{"formula": "transition state of the gas-phase protolysis Pt(MeCp)(CH3)3 + HBr → Pt(MeCp)(CH3)2Br + CH4", "case": "elementary reaction 2 of 2 in the spin-singlet route", "xc": "ωB97X-D3(BJ)", "separation of the hydrogen and carbon atoms between which the reaction forms a bond [Å]": 1.14, "Mayer bond order of the H–C bond formed in the reaction": 0.77}
{"formula": "W", "sg": "#229", "case": "adsorbed C* on the (110) facet, surface: vicinal (5 4 -1), unreconstructed, step direction: [1-11], terrace width: 11.6 Å, coverage: 1 C per 8.2 Å of step, site: terrace center, W neighbors: 2 (terrace)", "xc": "PBEsol", "remark": "not checked against measurements; on a coarse k-mesh; may be a saddle", "energy above the most favorable binding site at the terrace center [eV]": 1}
{"formula": "amorphous In-Zn-O with In:Zn = 1:3", "case": "Zn atom (bonded to 4 O; 2.67 Å from the defect) at interstitial H (charge -1; as H on metal; nearest metals Zn at 1.6 Å, Zn at 1.7 Å, Zn at 2.7 Å, In at 2.9 Å and Zn at 3.2 Å)", "xc": "LAK on r2SCAN geometries", "remark": "such values missed their lab check; a learned potential made the glass; usually not the lowest form at this charge; includes a lasting rearrangement of the glass", "⁶⁷Zn NMR quadrupolar coupling parameter C_Q [MHz]": -8.1}
{"formula": "CdS", "sg": "#216", "case": "pure shear stress on the (111) plane in the [1-10] direction", "xc": "PBEsol", "Cauchy shear stress at 1.4% shear strain [GPa]": 0.17, "Cauchy shear stress at 3.5% shear strain [GPa]": 0.43, "Cauchy shear stress at 7% shear strain [GPa]": 0.84, "Cauchy shear stress at 10.5% shear strain [GPa]": 1.21, "Cauchy shear stress at 14% shear strain [GPa]": 1.54, "Cauchy shear stress at 17.5% shear strain [GPa]": 1.82}
{"formula": "one Cl atom on free-standing graphene with a divacancy whose 4 rim atoms are replaced by N and O in turn", "xc": "transition-state theory on r2SCAN+rVV10", "remark": "not checked against measurements; bonds of the sheet break open; the atom probably desorbs more easily than it passes; rough, by a factor of ten or more; no tunnelling", "log10 of the jump frequency in s⁻¹ from the landing site over the through-membrane barrier at 25 °C": -35.1, "log10 k₀ (s⁻¹) for barrier crossing through the sheet from the landing site at 25 °C": 12.1, "log10 of the jump frequency in s⁻¹ from the landing site over the through-membrane barrier at 400 °C": -8.7, "log10 k₀ (s⁻¹) for barrier crossing through the sheet from the landing site at 400 °C": 12.2}
{"formula": "Ta_2 on OH-covered monoclinic HfO2(-111) (terminal OH: 2.3 nm⁻², bridging OH: 2.3 nm⁻²)", "case": "most stable structure found, including reactions with the surface", "xc": "HSE06+D3(BJ)//r2SCAN+rVV10", "remark": "the same calculation in r2SCAN+rVV10 missed its lab check; it reacts with the surface, and a lower structure may well be missing", "binding energy per atom relative to free atoms (positive = bound) [eV]": 5.30}
{"formula": "ligand-exchange pathway from MoOF4 + BCl3 to MoOClF3 + BCl2F in the gas phase", "xc": "r2SCAN-D4//ωB97X-D3(BJ)", "remark": "not checked against measurements", "TS enthalpy at 298 K relative to separated reactants (singlet pathway, step 1 of 2) [kJ mol⁻¹]": 4.7}
{"formula": "the gas-phase reaction Hf(CH3O)(MeCp)2(CH3) + HOSiH2OSiH2OH → Hf(OSiH2OSiH2OH)(CH3O)(MeCp)(CH3) + MeCpH", "case": "path: direct proton transfer from the second OH; second reactant: a molecular model of a pair of neighbouring silanols; surface modeled: silica; MeCpH: 1-methylcyclopentadiene", "xc": "transition-state theory with Eckart tunneling on ωB97M-V//ωB97X-D3(BJ)", "remark": "not checked against measurements; part of the path wasn't followed, so the barrier may be higher", "base-10 logarithm of the limiting high-pressure rate constant k_∞ in cm³ molecule⁻¹ s⁻¹ at 100 °C": -21.5, "base-10 logarithm of the limiting high-pressure rate constant k_∞ in cm³ molecule⁻¹ s⁻¹ at 200 °C": -20.6, "base-10 logarithm of the limiting high-pressure rate constant k_∞ in cm³ molecule⁻¹ s⁻¹ at 300 °C": -20.1, "base-10 logarithm of the limiting high-pressure rate constant k_∞ in cm³ molecule⁻¹ s⁻¹ at 400 °C": -19.6}